Calculated properties

We ran SevenNet-0 (machine-learned potential) on FeCo3Zn4 (P4/mmm) (-3% biaxial strain in the (001) plane) and found that its V/N is 12.0 Å³/atom.

We ran PBEsol+D3(BJ) on nitrogen (#63) (at 3 GPa) and found that its V/N is 14.3 Å³/atom.

When Ba2BiPbS6 (P4/mmm) is calculated with DFT-PBEsol, the V/N is 27.6 Å³/atom.

When LaAuZn2Si (#44) (uniaxial strain ε = +2.4% along [100]) is calculated with PET-MAD-S 1.6 (machine-learned potential), the V/N is 19.3 Å³/atom.

When InGaN2 (#166) is calculated with r2SCAN-L, the V/N is 11.1 Å³/atom.

When Sr2Au3Ag4 (#69) is calculated with DFT-PBEsol, the V/N is 20.9 Å³/atom.

We ran r2SCAN+D3(BJ) on MgAs4O8 (P-1) and found that its V/N is 13.6 Å³/atom.

We ran DFT-PBEsol on Hf15Co (#65) and found that its V/N is 20.7 Å³/atom.

When Sc3S (#167) is calculated with DFT-PBEsol, the V/N is 21.7 Å³/atom.

When HfMn2Ni9 (#123) is calculated with PET-OMat-S (machine-learned potential), the V/N is 11.8 Å³/atom.

We ran PET-OMat-S (machine-learned potential) on gadolinium ditelluride (#129) (uniaxial strain ε = -1% along [001]) and found that its V/N is 29.8 Å³/atom.

When ReSSe (Cm) is calculated with rev-vdW-DF2, the V/N is 19.3 Å³/atom.